Simulation summary

Crystal, Symmetry, System, Method, Remark, Result
Pd3Se2, R32, "neutral Se interstitial, 45-atom cell", HISS, -, D(E) averaged from about 0.4 eV below to about 0.4 eV above E_F 0.340 states/eV per atom
Fe5Pt4Pd, #123, "(110) face, slab thickness = 5.7 Å", DFT-HSE06, -, D(E) averaged from about 0.2 eV below to about 0.2 eV above E_F 0.410 states/eV per atom; spin polarization near E_F -38.64 %; maximum site-projected spin moment 3.659 Bohr magnetons
Fe3SnGe, #166, "(10-11) face, slab thickness = 17.0 Å", DFT-r2SCAN, doubtful, surface energy per unit area 1.20 J/m2
ZrIrP, #157, "Ru substituting for Ir (Ru(Ir)), site fraction 1/9", DFT-HSE06, -, D(E) averaged from about 0.4 eV below to about 0.4 eV above E_F 0.338 states/eV per atom
Ti6N, P-31m, "neutral Ti vacancy, 28-atom cell", DFT (LDA), -, D(E) averaged from about 0.4 eV below to about 0.4 eV above E_F 1.093 states/eV per atom
Ti5Nb3N8, #2, "vanadium substituting for Nb (site 1 of 2), site fraction 1/6", DFT-HSE06, doubtful: the cell isn't fully relaxed, substitution energy -0.81 eV
SrPd2In, P63/mmc, "(11-20) surface, 9.2 Å film", PET-OMat-S (machine-learned potential), -, surface energy per unit area 0.78 J/m2
Ca2NbPt3Ge4, #115, "neutral vacant Ge site (Va(Ge)) (site 1 of 3), 30-atom cell, chemical potentials of the pure elements", DFT-r2SCAN, -, formation enthalpy 0.87 eV